Computed values

amorphous HfO2 with 6.7 OH groups/nm², Cl atom (bonded to Ta, and to Hf of the surface) of intact adsorbed TaCl5, coverage 0.84 per nm² by HSE06 ΔSCF on r2SCAN+rVV10 geometries (remark: its lab check passed, but had no case like this; one small patch, and a learned potential made the glass; a bond of the surface opens) -> Cl 2p3/2 core ionization energy (relative to the vacuum level of the surface with no adsorbate, calibrated using one experimental peak) 203.38 eV
charge-compensated Y-doped tetragonal Hf0.5Zr0.5O2 (P42/nmc) with Y on 6.25% of cation sites and vacancies on 1.56% of O sites, clamped to the polar phase's (111) plane at -1% biaxial strain, in its own lowest orientation, one quasi-random Hf15Zr15Y2O63 cell by LDA (remark: not checked against measurements) -> smallest of the three pseudocubic lattice parameters 5.033 angstrom, middle pseudocubic lattice parameter 5.041 angstrom, max(apc, bpc, cpc) 5.077 angstrom
amorphous In-Ga-Zn-O (In:Ga:Zn = 3:1:2), O atom (bonded to 4 In at 2.15 to 2.27 Å), defect-free, quenched sample 3 by r2SCAN with semicore states (remark: such values missed their lab check; a learned potential made the glass) -> C_Q(¹⁷O) 3.44 MHz
Zn(SiH3)⁺ + SiH3⁻ channel in the electron-impact ion-pair dissociation of gas-phase Zn(SiH3)2 by PBE0-D3(BJ)//ωB97X-D3(BJ) (remark: not checked against measurements) -> thermodynamic threshold (T = 0 K) 8.33 eV